Computed values

compound; space group; system; theory; result; experiment
In2AlN3; P3m1; -0.5% uniaxial strain along [0001]; r2SCAN; "lattice parameter along the a axis 3.385 Å; cell length c 8.346 Å; calculated density 5.988 g/cc; nearest-neighbor distance averaged over all atoms 2.015 Å; distance from indium to the closest atom in its first coordination shell 2.118 Å; longest In bond length in the first coordination shell 2.183 Å"; -
ICl; P21/c; -; rVV10; "lattice parameter along the a axis 11.65 Å; b 4.319 Å; cell length c 11.98 Å; calculated density 4.043 g/cc; nearest-neighbor distance averaged over all atoms 2.546 Å; β angle of the conventional unit cell 117.8 °"; density = 3.66 g/cm³ (β, 273 K)